First-principles data

crystal & space group & system & functional & remark & result \\
\hline
gas-phase reaction Si(OiPr)4 + H2S → Si(OiPr)3(SH) + iPrOH & - & - & transition-state theory on r²SCAN-D4//PBE0-D3(BJ) & not checked against measurements; the barrier from the reactants' complex may be much higher & log10 k$_{eff}$ (s⁻¹) per molecule at 100 Pa co-reactant pressure and 200 °C -11.3; log10 k$_{eff}$ (s⁻¹) per molecule at 100 Pa co-reactant pressure and 300 °C -9.0; log10 k$_{eff}$ (s⁻¹) per molecule at 100 Pa co-reactant pressure and 400 °C -7.4 \\
rutile TiO$_2$/SiO$_2$ (001) superlattice & - & layers alternately 5 and 1 cation planes thick, stress-free, space group C2/m, a ≤ b in the ideal rutile setting, mechanically clamped single-domain response at 0 K & r²SCAN+rVV10 with PBEsol's Born charges and ε∞ & this method missed its lab check; undoped rutile TiO2 comes out much too soft & ⟨ε$_s$⟩ 92.7; cross-plane static dielectric constant κ 112; a-axis static dielectric constant 82.8; static relative permittivity along the b axis 82.8; static dielectric constant along c 112 \\
amorphous 2:1:3 indium-gallium-zinc oxide & - & O atom (neighbours Ga at 1.86 Å (which has 4 O), Zn at 2.11 Å (4 O), Zn at 2.13 Å (4 O), In at 2.19 Å (5 O); 2.4 Å from the defect) at an O vacancy holding one H (charge +1; as H on metal; the missing O was bonded to 2 In, 1 Ga and 1 Zn; nearest metals In at 2.1 Å, In at 2.3 Å, Ga at 2.3 Å, Zn at 3.0 Å and Zn at 3.4 Å) & HSE06 on r²SCAN geometries & such values missed their lab check; a learned potential made the glass & ¹⁷O quadrupole coupling constant (C_Q) -2.06 MHz; η (EFG) 0.47 \\
corundum (Al$_2$O$_3$) & - & O$_\text{i}$, charge -2, atom: Al with 7 O at 1.82 to 2.36 Å, 1.9 Å from the defect & DFT-r2SCAN & - & Al Bader charge q (ground state) 2.51 e; Δq$_{Bader}$(Al) relative to the pristine bulk 0.00 e \\
rutile SnO$_2$ & P4$_2$/mnm, No. 136 & Pt$_\text{i}$ & DD-RSH-CAM + a hydrogenic model with r²SCAN's band mass & a lower state may be missing; spin-orbit coupling matters here, and is left out; less sure for a partly filled d or f shell; the host's gap may be too wide; this method missed its lab check & trap level E$_t$ − E$_v$ (+2/+1) 4.04 eV; trap depth E$_c$ − E$_t$ (+2/+1) 0.10 eV; trap level E$_t$ − E$_v$ (+1/0) 4.12 eV; trap depth E$_c$ − E$_t$ (+1/0) 0.03 eV \\
substitutional N at the O site in a-InGaZnO with In:Ga:Zn = 3:1:1 & - & O site originally coordinated by four In atoms at 2.10, 2.18, 2.23 and 2.40 Å & DFT-HSE06 & a learned potential made the glass; not checked against measurements, and a related check on crystals missed; a single hole may be bound too weakly; one site in one model & effective correlation energy U_eff 0.16 eV \\
underdense amorphous InGaZnO$_4$ of density 5.53 g/cm³ & - & O atom (of a hydroxyl; neighbours Ga at 1.94 Å (which has 4 O), Zn at 2.08 Å (4 O), Zn at 2.11 Å (4 O); H at 0.986 Å; 0.99 Å from the defect) at interstitial H (charge +1; as a hydroxyl; nearest metals Zn at 2.5 Å, Ga at 2.5 Å, Zn at 2.5 Å, Ga at 2.7 Å and Zn at 3.0 Å) & LAK ΔSCF on r²SCAN geometries & a learned potential made the glass; without the cell's charged background, about 0.2 eV higher per unit of positive charge & O 1s XPS binding energy shift vs. the mean over O atoms in the defect-free film 2.65 eV \\
In1 P1 & F-43m, No. 216 & (111) intrinsic stacking fault, electron concentration 2×10²⁰ cm⁻³ & HSE06 on r²SCAN geometries & not checked against measurements & fault energy per unit area 19.4 mJ/m² \\
non-crystalline Al$_2$SiO$_5$ & - & reaction Al-O + HF → Al-F + H-O of one molecule with one Al-O bond, at one representative 1.8 Å Al–O bond, attacked Al coordinated by 4 O, leaving O by 1 Si and 2 Al at 92° and 138° to that bond & rev-vdW-DF2 on r²SCAN+rVV10 geometries & not checked against measurements; a learned potential made the glass; other bonds change too; the search is unsure in glasses with a metal & pre-reactive complex energy relative to the separated reactants (free molecule and empty glass) 0.88 eV \\
Ir(111), with a quarter layer of O in fcc hollows (2×2) & - & C atom (bonded to 2 F and C, and to O of the surface) of intact adsorbed hexafluorobutadiene, coverage 0.98 per nm² & RPBE ΔSCF on r²SCAN+rVV10 geometries & its lab check passed, but had no case like this; at best metastable, as a reacted form is lower; a bond of the surface opens & E$_B$(C 1s) (E$_F$ = 0, calibrated to one experimental line) 289.17 eV \\
electron-impact ion-pair formation from gas-phase GeCl(OH)$_2$ giving Ge(OH)$_2$⁺ and Cl⁻ & - & - & B2GP-PLYP-D3(BJ)//ωB97X-D3(BJ) & not checked against measurements & thermodynamic threshold energy at 0 K 7.98 eV \\
gas-phase ionizing electron–Ge(OAc)$_2$ collision yielding Ge(OAc) + OAc⁺ + 2e (fragment ion rearranged) & - & - & ωB97M-V//ωB97X-D3(BJ) & not checked against measurements & thermodynamic threshold energy at 0 K 11.86 eV \\